Calculated properties

Compound	System	Method	Remark	Result
short-circuited W(110)/Hf0.5Zr0.5O2(001)/W(110) capacitor with a polar Pca2_1 film	8 cation planes thick, ordered alloy, bcc W strained to fit the film, abrupt single-domain model, polarization counted from cubic fluorite, with V in place of all the outermost cations and 1/2 O added for each outermost cation at its top interface, polarized toward the top interface, planes counted from the interface that the polarization points away from	r2SCAN+rVV10	not checked against measurements	mean Bader charge per cation in cation plane 1 2.46 e; mean Bader charge per cation in cation plane 2 2.67 e; mean Bader charge per cation in cation plane 3 2.67 e; mean Bader charge per cation in cation plane 4 2.67 e; mean Bader charge per cation in cation plane 5 2.67 e; mean Bader charge per cation in cation plane 6 2.67 e
Pca2_1 Hf0.5Zr0.5O2(111) ferroelectric capacitor with Ir(111) electrodes under short-circuit boundary conditions	6 cation planes thick, ordered alloy, fcc Ir strained to fit the film, abrupt single-domain model, polarization counted from cubic fluorite, with 1/2 O removed and 1/2 F added for each outermost cation at its top interface, polarized toward the top interface, planes counted from the interface that the polarization points away from	r2SCAN+rVV10	not checked against measurements	mean Bader charge per cation in cation plane 1 2.60 e; mean Bader charge per cation in cation plane 2 2.67 e; mean Bader charge per cation in cation plane 3 2.67 e; mean Bader charge per cation in cation plane 4 2.67 e; mean Bader charge per cation in cation plane 5 2.67 e; mean Bader charge per cation in cation plane 6 2.51 e
short-circuited Pt(110)/Hf0.5Zr0.5O2(001)/Pt(110) capacitor with a monoclinic (P21/c) film	8 cation planes thick, ordered alloy, clamped to the polar phase's lattice, twofold axis a along the polar phase's long axis, fcc Pt strained to fit the film, abrupt single-domain model, planes counted from an interface, mean of both sides	r2SCAN+rVV10	not checked against measurements; the electrode is strained by up to 5.7%; an electrode reconstructed	mean Bader charge per cation in cation plane 1 2.54 e; mean Bader charge per cation in cation plane 2 2.66 e; mean Bader charge per cation in cation plane 3 2.66 e; mean Bader charge per cation in cation plane 4 2.66 e